According to rev-vdW-DF2//r2SCAN+rVV10, the etch step HBr(g) → Br (on 1 Hf) + H (on 1 O) (HBr splitting its H-Br bond, starting over Hf and O) on pristine monoclinic HfO2(-111) (simulation cell with a 1.31 nm² cross-section parallel to the surface) (remark: not checked against measurements) has an energy of reaction, separated reactants to product of -1.93 eV.
At the RPBE//rev-vdW-DF2 level, the reaction MoO2(NH3)* → MoO(NH3)* + O* on Mo/N-terminated β-Mo2N(001) (remark: this method puts whole depositions too far uphill) shows a reaction energy with each species adsorbed separately of 1.36 eV.
According to RPBE//rev-vdW-DF2, the bond scission of adsorbed BH2F that gives BH2* and F* on tungsten (110) (remark: not checked against measurements) has a reaction energy with each species adsorbed separately of -0.10 eV.
At the rev-vdW-DF2 level, dissociation of adsorbed AlHBr into AlBr* and H* on Al-terminated Al3Ti(110) (remark: this method puts whole depositions too far uphill) shows a reaction energy with each species adsorbed separately of 0.05 eV.
At the r2SCAN+rVV10//rev-vdW-DF2 level, the bond scission of adsorbed CH3N(C)CH2CNCH2 that gives CH3N(C)CH2CNCH* and H* on nickel (111) (remark: not checked against measurements) shows a reaction energy with each species adsorbed separately of -0.15 eV.
At the HSE06-D3(BJ)//r2SCAN+rVV10 level, the reaction [C2H5O]* + Hf(NMe2)4 → NMe2* + [C2H5O]Hf(NMe2)3 (Hf(NMe2)4 = tetrakis(dimethylamido)hafnium) at a full inhibitor layer of ethanol (bound by EtOH + OH* → C2H5O* + H2O; 5.6 per nm²) on model native oxide of Cu: Cu2O(100), bridging OH coverage 5.6 per nm² (cell footprint 1.43 nm²) (remark: not checked against measurements; in the adsorbed product the ligand only bridges to the surface) shows a ΔEr for forming the adsorbed products from the non-interacting reactants of 1.34 eV.
At the optB88-vdW//rev-vdW-DF2 level, Si2H6(a) + Cl(a) → SiH3SiH2(a) + HCl(a) on tetragonal WSi2(112) (Si-terminated) (remark: not checked against measurements) shows a reaction energy with each species adsorbed separately of 0.65 eV.
At the RPBE//rev-vdW-DF2 level, the reaction CC(O)CCO* → 2 CCO* on Mo(321) (remark: not checked against measurements) shows a reaction energy with each species adsorbed separately of -0.49 eV.
At the HSE06-D3(BJ)//r2SCAN+rVV10 level, the reaction Si-H* + MoOCl4 → Si-(MoOCl4·H)* on silicon (100) surface, 2×1 dimer reconstruction, with one hydrogen atom on each dimer atom (cell footprint 1.18 nm²) (remark: not checked against measurements) shows a ΔEr for forming the adsorbed products from the non-interacting reactants of -0.74 eV.
At the r2SCAN+rVV10//rev-vdW-DF2 level, Co(CO)(ads) → Co(ads) + CO(ads) on Co(0001) (remark: this method puts whole depositions too far uphill) shows a reaction energy with each species adsorbed separately of -0.07 eV.
According to r2SCAN+rVV10, the reaction Si-OH + H2 → Si-H + H2O of one molecule with one Si-OH bond in Si36O75H6 model of amorphous SiO2 with a 1:6 OH-to-Si ratio (for a representative 1.62 Å bond between the Si under attack (bound to 4 O) and the leaving-group O (bound to 1 H and 1 Si, bond angle 116°)) (remark: this method missed its lab check on reaction energies; the glass is a bond-switching model) has an energy of reaction (referenced to the free gas and pristine glass, with the byproduct desorbed to the gas phase, negative when favorable) of 1.23 eV.
According to r2SCAN+rVV10//rev-vdW-DF2, the reaction TiI2* → TiI* + I* on N/Ti-terminated TiN(100) (remark: this method puts whole depositions too far uphill) has a reaction energy with each species adsorbed separately of 1.00 eV.
At the r2SCAN+rVV10 level, the reaction H* + H* → H2(g) (recombinative desorption) at two neighbouring top atoms (Al-H and Ga-H) on H-terminated GaN(0001) (3/4 ML H, 1.05 nm² supercell) (remark: not checked against measurements) shows a net reaction energy to the desorbed, separated products of 2.35 eV, a reaction energy, final state = products on the surface before desorption of 2.03 eV and a desorption energy E_des (gaseous product) of 0.32 eV.
According to rev-vdW-DF2, the reaction TiCpCl2* + AlH3Cl* → TiHCpCl2* + AlH2Cl* on Al-terminated γ-TiAl(110) (remark: this method puts whole depositions too far uphill; a bond is so stretched that an adsorbate may be little more than its pieces) has a reaction energy with each species adsorbed separately of -0.04 eV.
According to RPBE//rev-vdW-DF2, the reaction Ta((CH3)3CN)(N(CH3)2)* → Ta((CH3)3CN)* + N(CH3)2* on N-terminated ε-TaN(10-11) (remark: this method puts whole depositions too far uphill) has a reaction energy with each species adsorbed separately of 0.38 eV.
At the RPBE//rev-vdW-DF2 level, the reaction RuO(dmbd)* → RuO* + dmbd* on Ru(10-11) (dmbd: 2,3-dimethylbutadiene) (remark: this method puts whole depositions too far uphill) shows a reaction energy with each species adsorbed separately of -0.18 eV.